compound & case & theory & shortest nonbonded distance from adsorbate Cl to surface C [Å] \\
\hline
atomic Cl adsorbed on a free sheet of graphene & 0.77 adsorbates per nm² & r2SCAN+rVV10 & 2.91 \\